First-principles data

| Crystal | Space group | Functional | Remark | ΔH_mix relative to SrInP (P4/nmm) and BaInP (P4/nmm) [meV per atom] |
|---|---|---|---|---|
| Ba₃In₄P₄Sr | I4mm | SCAN+rVV10 | doubtful: it includes the strain energy of another functional's geometry | 10.26 |